First-principles data

porous organosilica glass (SiCOH) with Me/Si = 2/3 (simulation cell: Si27C18O45H54), reaction Si-O + HBr → Si-Br + H-O of one molecule with one Si-O bond, representative scissile bond of 1.62 Å, attacked Si center 4-fold coordinated by O, departing O 2-fold by Si with a bond angle of 141°
functional: rev-vdW-DF2 on r²SCAN+rVV10 geometries
remark: not checked against measurements; the glass is a bond-switching model
energy of the molecule beside the bond before it reacts (relative to the free gas and the empty glass): -0.33 eV